Computed values

r²SCAN run on AgCd2AlO4 (I-42m) finished: lowest formation energy of an AB + BA antisite defect pair = 0.57 eV
r2SCAN+U run on monoclinic Ni₂O₈Si₂Ti (C2/m, No. 12) finished: ΔEf = -2.46 eV per atom
r²SCAN run on Hg2CuTi-type AlMn₂Ni, neutral manganese monovacancy (V_Mn), Mn-rich limit finished: E_f = 0.21 eV
r2SCAN+D4 run on rhombohedral S₇TeW₄ (R3m, No. 160) finished: ΔEf = -0.80 eV per atom
r²SCAN run on cubic AcGe₃Os (Pm3̄n, No. 223), (100) face finished: specific surface energy = 0.94 J/m^2
a learned potential (on structures that it relaxed and DFT didn't) run on orthorhombic SO₂ (sulphur dioxide) (Aea2, No. 41), ion: H, by: interstitial, charge: 1, directions: 3 finished: migration barrier for interstitial H⁺ in all three directions, by a learned potential = 0.45 eV
HSE06+D3 run on monoclinic Ag₂Cs₃LiS₂Te (P2₁/m, No. 11) finished: calculated Eg^dir = 2.11 eV, calculated band-gap energy (incl. SOC) = 2.00 eV, calculated density = 5.45 g/cc, energy relative to competing phases = 20 meV/atom
r²SCAN run on Co2MnAl (Fm-3m), (331) surface finished: specific surface energy = 2.55 J/m^2
r2SCAN+rVV10 run on triclinic HHf₂₀KTe₈ (P1, No. 1) finished: magnetic moment = 0.00 μB per atom
r2SCAN+rVV10 run on Na2TaNbTe4 (P-6m2) finished: ΔEf = -0.68 eV per atom
r²SCAN run on tetragonal CaF₅InORb₂ (I4mm, No. 107) finished: shear modulus G = 35 GPa, modulus of elasticity = 88 GPa
r²SCAN run on Ca4SnAs4 (Cc) finished: atomic volume = 27.0 A^3/atom
r2SCAN+rVV10 run on tetragonal As₄BaMo₁₆Ta₁₈ (P4/mmm, No. 123) finished: shear modulus G = 68 GPa, modulus of elasticity = 181 GPa
r²SCAN run on HfZrC (R3m) finished: shear modulus G = 65 GPa, modulus of elasticity = 168 GPa
HSE run on NaLi2Sb (Fm-3m) finished: ΔEf = -0.67 eV per atom
r²SCAN run on cubic N₇Sc₂Zr₆ (Fm3̄m, No. 225) finished: calculated density = 6.41 g/cc, energy relative to competing phases = 6 meV/atom, cohesion energy = 6.96 eV per atom, density of states at the Fermi level = 0.34 per eV per atom